| Formula | Symmetry | Theory | Energy of formation [eV per atom] |
|---|---|---|---|
| ordered AlP₀.₄As₀.₂Sb₀.₄ | I4̄m2, #119 | HSE | -0.48 |
| NbPtS₈Sn₂ | P2/m, #10 | LDA | -0.75 |
| PbTe₃ | P4/mmm, #123 | SCAN | -0.16 |
| ordered LaZn₁.₅Hg₁.₅Si | C2, #5 | r2SCAN+SOC | -0.46 |